| formula | symmetry | system | method | remark | defect formation energy [eV] |
|---|---|---|---|---|---|
| In7AlAs6Sb2 | Pm | neutral As vacancy (site 6 of 6), 32-atom cell, from the pure elements | LDA | doubtful: it includes the strain energy of another functional's geometry | 2.5 |